Relaxed structures from a DFT study of the In vacancy at the P core of the 30° Shockley partial in InP (F-43m)

They can include metastable forms and reference structures, such as a clean host or a free molecule. Learned potentials proposed many of the starting structures, and made any amorphous part.

The defect in the dipole's cell (In287P288, charge +3), relaxed in r2SCAN:
575
Lattice="22.3452 -20.4671 0.9988 21.172 20.4671 -0.9253 0 0 16.707" pbc="T T T"
P 13.004 9.772 -0.39
In 12.994 7.198 -0.318
In 27.548 7.238 -0.254
P 27.519 9.793 -0.259
In 15.433 10.623 -0.269
In 29.911 10.666 -0.347
P 15.464 13.189 -0.252
P 17.898 6.389 -0.217
P 25.149 6.378 -0.188
In 20.319 7.231 -0.185
P 20.292 9.788 -0.206
In 22.704 10.64 -0.204
P 22.712 13.201 -0.172
In 17.891 14.038 -0.177
In 25.117 14.064 -0.207
P 22.815 2.965 -0.098
In 17.974 3.836 -0.147
In 25.215 3.824 -0.126
P 17.964 16.6 -0.086
P 25.16 16.63 -0.138
In 20.393 17.468 -0.07
In 15.764 0.442 0.005
In 22.948 0.413 0.038
P 13.332 -0.45 0.051
In 13.521 -3.013 0.214
In 28.002 -3.003 0.248
P 30.528 -7.255 0.405
P 11.129 -3.864 0.447
P 32.966 -3.763 0.376
In 11.142 -6.45 0.466
In 32.943 -6.358 0.494
P 8.73 -7.248 0.607
In 6.374 -2.938 0.715
In 35.416 -3.022 0.807
In 4.177 0.511 0.889
P 6.624 -0.344 1.016
P 42.966 -0.441 1.094
P 35.723 -0.455 1.18
In 40.575 0.432 1.164
P 4.448 3.024 1.27
In 6.911 3.778 1.458
In 35.996 3.943 1.467
P 6.951 6.341 1.471
P 35.981 6.476 1.533
In 33.558 0.678 1.581
In 9.375 7.189 1.648
P 33.575 3.16 1.692
In 31.148 7.299 1.708
P 31.134 9.845 1.724
In 11.798 10.656 1.68
P 11.941 2.993 1.814
P 14.261 6.405 1.787
P 28.764 6.406 1.833
P 16.662 9.799 1.829
In 26.307 10.637 1.834
P 9.664 -0.302 1.864
In 14.354 3.862 1.886
In 28.798 3.856 1.879
P 21.526 6.375 1.91
In 16.686 7.245 1.863
In 23.934 7.227 1.897
P 23.904 9.783 1.881
In 19.084 10.64 1.88
P 19.099 13.199 1.911
P 26.299 13.195 1.868
In 21.515 14.053 1.925
P 19.181 2.976 1.962
P 26.424 2.966 1.969
In 21.596 3.821 1.977
P 21.58 16.613 2.012
In 23.99 17.492 1.977
P 16.889 -0.424 2.137
P 24.191 -0.449 2.123
P 31.394 -0.436 2.094
In 19.312 0.427 2.111
In 26.586 0.416 2.102
In 12.092 0.48 2.094
P 19.546 -17.478 2.287
In 21.962 -16.62 2.253
P 22.017 -14.063 2.34
P 19.589 -7.232 2.344
In 22.005 -6.396 2.34
P 14.666 -3.815 2.344
P 21.935 -3.84 2.259
In 17.078 -2.977 2.264
In 24.35 -3.003 2.278
In 17.226 -13.172 2.383
In 24.435 -13.216 2.358
P 24.455 -10.657 2.382
P 17.21 -10.623 2.41
In 19.624 -9.787 2.371
In 26.882 -9.832 2.436
P 26.87 -7.265 2.396
In 14.746 -6.377 2.41
P 29.254 -3.839 2.37
In 31.681 -2.998 2.427
In 9.812 -2.896 2.431
In 12.363 -9.77 2.535
In 29.289 -6.412 2.473
P 31.734 -10.704 2.582
P 12.336 -7.205 2.564
P 34.162 -7.231 2.611
In 7.519 -6.417 2.707
In 36.597 -6.416 2.826
P 7.501 -3.856 2.776
P 36.649 -3.842 2.907
In 39.098 -3.009 2.999
P 3.077 -0.415 3.031
In 0.652 0.427 3.122
P 39.305 -0.445 3.218
In 7.695 0.523 3.265
In 36.949 0.485 3.294
P 37.113 3.027 3.549
P 8.116 3.009 3.595
In 34.781 7.295 3.641
In 10.595 3.757 3.836
In 32.329 3.953 3.799
P 10.592 6.33 3.771
P 32.366 6.481 3.786
P 13.012 9.793 3.79
In 29.919 10.67 3.819
In 13.011 7.223 3.86
In 27.545 7.248 3.921
P 27.522 9.801 3.912
In 15.437 10.641 3.908
P 15.458 13.207 3.926
P 15.545 2.979 3.997
P 29.995 3.004 3.982
In 17.97 3.824 4.045
In 25.209 3.826 4.047
P 17.895 6.378 3.962
P 25.149 6.379 3.983
In 20.313 7.223 3.994
P 20.286 9.78 3.971
In 22.698 10.63 3.974
P 22.703 13.188 4.007
In 17.886 14.045 3.999
In 25.107 14.044 3.973
P 22.814 2.963 4.071
P 17.945 16.608 4.088
P 25.144 16.604 4.055
In 20.371 17.47 4.106
P 27.788 -0.459 4.216
P 20.562 -0.441 4.182
In 15.622 0.432 4.2
In 22.962 0.411 4.188
In 30.143 0.468 4.157
P 23.15 -17.482 4.341
P 18.303 -3.836 4.343
In 20.711 -2.993 4.332
P 13.166 -0.415 4.276
In 18.364 -16.602 4.385
In 25.564 -16.61 4.368
In 20.817 -13.202 4.433
P 23.218 -7.247 4.436
In 18.377 -6.391 4.429
P 25.579 -3.856 4.385
In 13.436 -2.962 4.42
In 27.996 -3.013 4.435
P 25.639 -14.058 4.455
P 18.4 -14.047 4.464
In 28.067 -13.233 4.542
P 28.098 -10.669 4.542
P 20.823 -10.645 4.459
In 16.003 -9.786 4.503
In 23.242 -9.806 4.467
P 15.967 -7.233 4.479
In 25.64 -6.419 4.474
P 13.593 -10.629 4.585
In 30.52 -9.818 4.649
P 30.528 -7.242 4.585
In 11.083 -6.3 4.624
P 32.971 -3.767 4.577
P 10.999 -3.694 4.588
In 32.948 -6.362 4.678
P 8.725 -7.244 4.777
In 6.376 -3.028 4.935
In 35.42 -3.005 4.996
P 6.577 -0.481 5.247
P 42.898 -0.435 5.249
In 4.192 0.453 5.194
In 40.504 0.436 5.326
P 35.698 -0.435 5.362
P 4.428 2.999 5.461
In 6.846 3.882 5.629
In 35.987 3.939 5.671
P 6.925 6.423 5.666
P 35.977 6.474 5.725
In 9.367 7.22 5.827
In 33.537 0.681 5.884
P 33.562 3.166 5.889
In 31.138 7.294 5.885
P 31.13 9.835 5.888
In 11.8 10.668 5.859
P 11.853 2.9 5.967
P 14.239 6.367 5.965
P 28.754 6.403 6.004
In 16.666 7.221 6.037
P 16.651 9.781 6.002
In 26.303 10.618 6.012
P 26.29 13.169 6.047
P 19.202 2.973 6.138
P 26.407 2.961 6.142
In 14.285 3.808 6.054
In 28.779 3.856 6.073
P 21.53 6.371 6.086
In 23.937 7.219 6.074
P 23.9 9.772 6.058
In 19.072 10.626 6.056
P 19.086 13.186 6.084
In 21.5 14.039 6.101
P 16.956 -0.435 6.232
In 21.611 3.818 6.156
P 21.548 16.598 6.184
In 23.953 17.471 6.159
P 24.157 -0.461 6.293
P 31.364 -0.447 6.28
In 19.357 0.423 6.25
In 26.541 0.409 6.278
In 21.941 -16.616 6.434
P 21.924 -3.847 6.434
In 17.088 -2.985 6.417
P 19.523 -17.477 6.467
P 22.009 -14.06 6.518
In 24.427 -13.208 6.545
P 19.584 -7.238 6.521
In 22 -6.403 6.519
P 14.691 -3.849 6.466
In 24.34 -3.014 6.457
In 12.076 0.397 6.502
In 17.222 -13.174 6.566
P 24.451 -10.652 6.564
P 17.205 -10.624 6.589
In 19.621 -9.792 6.551
In 26.876 -9.823 6.627
P 12.344 -7.253 6.637
P 26.866 -7.259 6.581
In 14.748 -6.403 6.564
P 29.246 -3.84 6.557
In 31.674 -3.005 6.628
In 12.367 -9.804 6.668
In 29.285 -6.411 6.659
P 31.732 -10.678 6.762
P 34.163 -7.223 6.796
In 7.517 -6.465 6.895
In 9.906 -3.08 6.854
In 36.593 -6.396 7.008
P 7.525 -3.925 6.987
P 36.636 -3.824 7.101
In 39.086 -2.998 7.181
P 2.936 -0.436 7.223
In 0.557 0.437 7.287
P 39.284 -0.437 7.405
In 7.653 0.473 7.362
In 36.909 0.471 7.537
P 9.914 -0.623 7.722
P 8.086 2.976 7.694
P 37.1 3.021 7.747
In 34.764 7.304 7.832
P 10.581 6.329 7.937
In 10.559 3.755 7.974
In 32.321 3.956 8.009
P 32.349 6.49 7.962
In 13.001 7.219 8.028
P 13.008 9.79 7.965
In 29.908 10.624 7.996
P 17.902 6.388 8.135
In 27.543 7.222 8.108
P 20.284 9.779 8.146
P 27.512 9.772 8.092
In 15.434 10.635 8.08
In 22.695 10.623 8.15
P 15.458 13.2 8.096
In 25.094 14.025 8.144
P 15.57 2.98 8.152
P 29.982 3 8.153
In 17.984 3.839 8.207
In 25.215 3.814 8.237
P 25.145 6.366 8.164
In 20.32 7.226 8.168
P 22.691 13.177 8.182
In 17.884 14.041 8.173
P 25.114 16.575 8.226
In 15.86 0.446 8.341
In 30.093 0.457 8.327
P 22.817 2.957 8.256
P 17.945 16.601 8.258
In 20.366 17.468 8.286
P 13.524 -0.488 8.405
P 27.736 -0.462 8.376
P 20.553 -0.44 8.365
In 22.957 0.405 8.374
P 23.126 -17.478 8.519
In 25.548 -16.616 8.549
P 18.296 -3.837 8.516
In 20.706 -2.992 8.508
In 18.345 -16.606 8.572
P 18.397 -14.05 8.646
P 25.631 -14.062 8.638
In 20.814 -13.207 8.618
P 20.821 -10.649 8.639
P 23.213 -7.255 8.618
In 18.369 -6.392 8.604
P 25.567 -3.868 8.565
In 13.54 -3.038 8.585
In 27.979 -3.01 8.618
P 28.092 -10.66 8.739
In 15.99 -9.789 8.682
In 23.241 -9.813 8.655
P 15.956 -7.235 8.654
In 25.636 -6.43 8.664
In 28.054 -13.218 8.756
P 13.573 -10.612 8.765
In 30.517 -9.813 8.835
P 30.527 -7.239 8.769
In 11.166 -6.57 8.785
P 11.222 -4.057 8.764
P 32.977 -3.763 8.762
In 32.946 -6.35 8.861
P 8.738 -7.306 8.952
In 6.329 -3.028 9.072
In 35.419 -2.929 9.191
P 6.368 -0.48 9.293
In 4.04 0.444 9.369
P 42.913 -0.441 9.455
In 40.528 0.432 9.499
P 35.596 -0.38 9.57
P 4.41 2.978 9.633
In 6.859 3.8 9.786
P 6.93 6.357 9.848
In 35.926 3.913 9.864
P 35.968 6.46 9.903
P 9.951 -0.632 9.968
In 9.359 7.198 10.001
In 11.793 10.661 10.035
P 11.909 2.934 10.079
P 33.523 3.135 10.051
P 14.253 6.386 10.13
In 31.136 7.299 10.069
P 31.129 9.839 10.078
In 14.321 3.835 10.204
P 28.76 6.387 10.19
In 16.677 7.233 10.21
P 16.654 9.789 10.177
P 23.902 9.772 10.235
In 19.075 10.63 10.232
In 26.306 10.619 10.187
P 26.3 13.17 10.214
P 19.197 2.975 10.315
P 26.425 2.96 10.331
In 21.609 3.821 10.334
In 28.812 3.832 10.276
P 21.531 6.373 10.264
In 23.94 7.219 10.254
P 19.084 13.188 10.262
In 21.498 14.038 10.278
In 23.953 17.462 10.334
P 31.26 -0.463 10.387
In 12.229 0.417 10.376
P 21.546 16.594 10.362
P 24.162 -0.456 10.481
P 17 -0.439 10.461
In 19.393 0.428 10.464
In 26.553 0.407 10.467
P 19.525 -17.48 10.645
In 21.941 -16.62 10.623
P 21.922 -3.844 10.609
In 17.121 -2.992 10.614
In 24.337 -3.009 10.634
P 22.011 -14.064 10.703
In 17.207 -13.181 10.744
In 24.434 -13.228 10.739
In 19.614 -9.793 10.726
P 19.579 -7.237 10.697
In 21.994 -6.4 10.695
P 14.724 -3.86 10.689
P 29.224 -3.861 10.733
In 9.93 -3.108 10.719
In 33.5 0.667 10.683
P 24.45 -10.669 10.752
P 17.2 -10.629 10.764
In 26.879 -9.854 10.837
P 26.859 -7.286 10.771
In 14.768 -6.414 10.759
In 29.273 -6.424 10.84
In 31.637 -2.975 10.777
P 31.728 -10.696 10.941
In 12.377 -9.829 10.893
P 12.371 -7.281 10.896
P 34.162 -7.23 10.972
In 7.526 -6.459 11.043
P 7.556 -3.92 11.095
In 36.594 -6.405 11.176
P 36.654 -3.84 11.256
In 7.75 0.3 11.289
In 39.101 -3.009 11.358
P 2.957 -0.458 11.467
In 0.582 0.429 11.508
P 39.354 -0.458 11.576
In 36.973 0.389 11.653
P 8.158 2.823 11.817
P 37.099 2.97 11.905
In 34.774 7.298 12.011
In 10.574 3.724 12.082
P 10.588 6.3 12.105
P 13.007 9.781 12.14
In 32.378 3.999 12.172
P 32.35 6.524 12.152
In 13 7.211 12.193
In 29.918 10.66 12.179
P 15.545 2.979 12.329
P 30.043 2.968 12.34
P 17.896 6.382 12.311
P 25.154 6.375 12.343
In 20.316 7.225 12.345
In 27.553 7.238 12.281
P 20.286 9.781 12.323
P 27.523 9.792 12.27
In 15.432 10.631 12.256
In 22.699 10.63 12.324
P 15.456 13.194 12.271
In 25.112 14.047 12.307
P 22.822 2.964 12.433
In 17.974 3.83 12.385
In 25.22 3.821 12.412
P 22.707 13.186 12.355
In 17.882 14.036 12.355
P 17.946 16.595 12.446
P 25.172 16.597 12.384
P 13.354 -0.476 12.511
In 15.78 0.439 12.504
In 30.123 0.392 12.518
In 20.368 17.459 12.466
P 27.741 -0.462 12.582
P 20.577 -0.437 12.57
In 22.977 0.413 12.567
P 23.146 -17.485 12.701
In 25.583 -16.651 12.743
In 18.324 -16.617 12.741
P 25.561 -3.863 12.743
P 18.319 -3.837 12.711
In 20.725 -2.989 12.695
P 18.391 -14.058 12.82
P 25.646 -14.094 12.831
In 20.804 -13.207 12.792
P 20.813 -10.648 12.816
In 23.23 -9.808 12.827
P 23.207 -7.25 12.793
P 15.974 -7.239 12.847
In 18.382 -6.393 12.79
In 25.629 -6.421 12.836
In 13.532 -3.026 12.772
In 27.974 -3.01 12.791
P 28.109 -10.743 12.934
In 16.004 -9.791 12.865
P 30.53 -7.257 12.943
P 11.103 -3.807 12.888
P 32.984 -3.747 12.913
In 28.097 -13.332 12.978
P 13.595 -10.625 12.97
In 30.516 -9.837 13.018
In 11.129 -6.421 12.953
In 32.943 -6.34 13.03
P 8.729 -7.252 13.136
In 6.371 -2.908 13.138
In 35.452 -2.985 13.353
P 6.841 -0.471 13.532
In 4.413 0.33 13.465
In 33.598 0.659 13.494
P 42.898 -0.451 13.645
In 40.52 0.431 13.696
P 35.841 -0.474 13.787
P 4.467 2.895 13.815
In 6.957 3.495 13.988
In 35.963 3.921 14.006
P 6.984 6.144 14.067
P 35.984 6.465 14.08
P 33.581 3.11 14.224
In 9.356 7.141 14.182
In 11.786 10.642 14.21
P 11.84 2.959 14.292
P 14.239 6.388 14.31
In 31.139 7.315 14.253
P 31.13 9.857 14.262
In 14.319 3.846 14.393
In 28.817 3.839 14.401
P 21.53 6.376 14.44
P 28.764 6.396 14.365
In 16.676 7.229 14.389
In 23.939 7.223 14.427
P 16.653 9.786 14.355
P 23.902 9.778 14.412
In 19.076 10.63 14.41
In 26.306 10.622 14.365
P 19.095 13.189 14.439
P 26.281 13.177 14.396
In 21.511 14.044 14.45
P 19.194 2.977 14.49
P 26.43 2.967 14.506
In 21.607 3.822 14.509
P 21.576 16.601 14.535
In 23.986 17.474 14.486
P 16.944 -0.426 14.629
P 31.495 -0.381 14.598
In 19.356 0.429 14.633
In 12.527 0.579 14.609
P 24.17 -0.45 14.678
In 26.56 0.415 14.659
P 19.526 -17.479 14.813
In 21.943 -16.62 14.788
P 21.927 -3.84 14.801
In 17.12 -2.978 14.786
In 24.342 -3.003 14.817
P 22.007 -14.063 14.873
In 17.219 -13.174 14.919
In 24.425 -13.212 14.896
P 24.451 -10.655 14.916
In 19.619 -9.788 14.908
P 26.871 -7.268 14.932
P 19.585 -7.233 14.885
In 14.76 -6.413 14.934
In 21.999 -6.396 14.877
P 14.721 -3.852 14.854
P 29.259 -3.835 14.896
In 31.672 -2.924 14.931
P 17.206 -10.623 14.952
In 26.881 -9.834 14.982
P 12.341 -7.22 15.047
In 29.289 -6.404 15.004
In 9.866 -3.47 15.044
P 31.726 -10.742 15.118
In 12.366 -9.781 15.051
P 34.157 -7.244 15.142
In 7.498 -6.456 15.242
P 7.438 -3.879 15.272
In 36.594 -6.431 15.359
P 36.659 -3.866 15.444
In 39.1 -3.009 15.541
P 3.043 -0.438 15.518
In 0.641 0.43 15.629
P 39.358 -0.456 15.791
In 37.002 0.467 15.847
P 37.126 3.015 16.077
In 34.771 7.32 16.17
P 8.25 2.555 16.297
In 32.361 3.947 16.287
P 10.579 6.265 16.295
P 32.365 6.485 16.319
In 10.612 3.687 16.422
P 15.546 2.984 16.51
P 30.018 3.006 16.51
P 8.481 0.24 16.626
In 30.191 0.461 16.627
P 20.538 -0.433 16.747
P 27.819 -0.448 16.744
P 23.16 -17.482 16.862
In 18.364 -16.605 16.918
In 25.586 -16.624 16.864
P 25.585 -3.852 16.916
P 18.295 -3.826 16.894
In 20.708 -2.985 16.875
P 25.645 -14.071 16.974
P 18.405 -14.049 16.995
In 20.817 -13.201 16.967
P 20.826 -10.645 16.991
In 15.994 -9.779 17.043
In 23.242 -9.803 16.999
P 15.958 -7.223 17.03
P 23.222 -7.245 16.968
In 18.371 -6.384 16.967
In 25.643 -6.413 17.004
In 28.089 -13.287 17.064
P 28.105 -10.712 17.071
P 13.576 -10.594 17.136
In 30.519 -9.835 17.178
